Computed values

crystal; symmetry; case; theory; remark; computed width of the largest electronic gap close to E_F [eV]; computed energy gap between occupied and unoccupied states [eV]; measured
Ba2LaTaO6; R-3; -; RS-DDH; -; 5.777; 5.777; -
MgHfN2; R-3m; -; PBE0; -; 2.909; 2.909; -
CsMg2Cd2As3; Pmmm; -; r2SCAN+rVV10; -; 1.032; 1.032; -
alpha-SnS; Pnma; Nb substituting for Sn, 1 in 16; AM05; doubtful: the moment doesn't fit the electron count, so bands are partly filled on this k-mesh; 0.628; 0.000; undoped SnS (orthorhombic, Pnma): band gap 1.08 eV (single crystal, 300 K, indirect, optical absorption)